DFT results

Task: estimate the RPBE result for the (100) facet of Co2 Hf1 Si2 (I4/mmm, No. 139) (3.7 Å film).
Answer: work function 4.47 eV

Task: estimate the rSCAN result for a neutral Ge vacancy (site 4 of 5) in GeC (germanium carbide) (R3m, No. 160) (30-atom cell, Ge-rich) (remark: doubtful: it includes the strain energy of another functional's geometry).
Answer: defect formation energy 6.74 eV

Task: estimate the MS2 result for F6 Na2 Ni1 (Fm-3m, No. 225).
Answer: computed band gap 2.69 eV

Q: What does LDA give for a 2D form of Bi1 Cl4 Li1 (C2/m, No. 12) (1 layer)?
A: The cleavage energy is 0.16 J/m².

Task: estimate the HSE06 result for the (001) surface of NiWO4 (P2/c) (7.4 Å film).
Answer: largest spin moment on one atom 1.726 μB

Q: What does LDA give for a neutral Ge vacancy (site 2 of 3) in Ge3Si (R-3m) (under +1% of biaxial strain in the (0001) plane ({111} on the underlying cubic axes), 32-atom cell, Ge-rich) (remark: doubtful)?
A: The defect formation energy is 2.44 eV.

Q: What does PBEsol give for the (100) facet of Co1 Ni1 Si4 (Pmmn, No. 59) (7.5 Å film)?
A: The surface energy is 1.78 J/m².

Task: estimate the PBEsol result for the (100) facet of polar orthorhombic zirconium oxide (10.5 Å film) (remark: doubtful: the cells may differ in a second way, such as a distortion that only some of them made, so their differences needn't come from the stated change).
Answer: ionization potential 7.33 eV

Task: estimate the LDA result for SiC (carborundum) (Imm2, No. 44) (under +2.25% of biaxial strain in the (110) plane).
Answer: computed widest gap near the Fermi level 1.042 eV and computed gap between filled and empty levels 1.042 eV
As measured, unstrained SiC (4H, P63mc) has a band gap of 3.23 eV (approximate).

Q: What does PBEsol give for MgSnN2 (magnesium tin nitride) (P3m1, No. 156)?
A: The lowest optical phonon at the zone centre (negative if imaginary) is 125.5 cm⁻¹.

Q: What does revPBE give for WP (tungsten monophosphide) (P-6m2, No. 187)?
A: The density of states within about 0.2 eV of the Fermi level is 0.372 states/eV per atom and the mean Fermi velocity is 6.968 10⁵ m/s.

Task: estimate the PBEsol result for As substituting for Ge (next to 2 Ge and 2 Si) in Ge2Si3 (P-1) (1 in 16) (remark: doubtful: it includes the strain energy of another functional's geometry).
Answer: substitution energy 0.44 eV